First-principles data

At the PBEsol+DMFT level, MoAgPt (I4mm) (on the lattice of MoRhPt) shows a largest long-lived d-shell local moment in the paramagnetic state of 0.090 Bohr magnetons, a largest unscreened (instantaneous) d-shell local moment of 1.784 Bohr magnetons and a quasiparticle mass renormalization of 1.092.